Calculated properties

compound	system	theory	remark	ΔBE(N 1s) vs. gas-phase NH₃ (reference N bonded to 3 H) [eV]
α-cristobalite SiO₂ (101) with silanol number α_OH = 4.9 nm⁻² (single silanols)	N atom (in CH5InN; bonded to 2 H and In; accepting an H bond from O) of the adsorbed product of the step O-InMe2* + NH3 → O-InMe(NH2)* + CH4 (earlier: InMe3 binds at O-H and loses Me as CH4), surface coverage 0.61 nm⁻²	HSE06 ΔSCF on r²SCAN+rVV10 geometries	not checked against measurements; the product may have lower forms	-1.15